Computed values

With B3LYP-D4/C-PCM with no outer waters, we obtain for [ReO₃(C₆H₅O₂)(H₂O)] (solvent: water) (distorted octahedral, singlet, ligand bound by 1 phenolic O and 1 phenolic OH, protonated at coordinated phenolic O; ligand, in any protonation state: catecholate) a Re–O bond length to the phenolic donor of 1.973 angstrom, a bond length from Re to the ligand's phenolic OH of 2.343 Å, a r_min(Re–O_oxo) of 1.713 angstrom, a r_max(Re=O) of 1.726 angstrom and a Re–OH₂ distance of 2.352 angstrom.